DFT results

KUBr₆ in C2/m, no. 12 / r2SCAN+rVV10 / volume: 36.2 Å³ per atom